At the r2SCAN meta-GGA level, a Zn atom (bonded to 5 O; 3.13 Å from the defect) at an O vacancy holding one H (charge -1; as H on metal; the missing O was bonded to 1 In and 2 Zn; nearest metals Zn at 1.9 Å, In at 2.2 Å, Zn at 2.4 Å, Ga at 3.0 Å and Zn at 3.5 Å) in InGaZnO4 in the amorphous phase (remark: such values missed their lab check; a learned potential made the glass; metals trap two of the electrons, and in HSE06 such forms are almost never as stable as charge +1) shows an electric quadrupole interaction constant C_Q(⁶⁷Zn) of -27.4 MHz and a quadrupole asymmetry parameter η of 0.82.